At the r2SCAN level, tetragonal MnPt5Ge [#123] shows a heat of formation of -0.5 eV/atom.